Calculated properties

1. Ra3CaF8 (I4/mmm): r2SCAN Ca-site Vzz 0.04 ×10²¹ V/m², quadrupole asymmetry parameter for calcium 0.00, unsigned quadrupole coupling constant (QCC) of Ca 0.040 MHz, highest ν_NQR(Ca) 0.009 MHz, F-site Vzz 1.53 ×10²¹ V/m², quadrupole asymmetry parameter for fluorine 0.25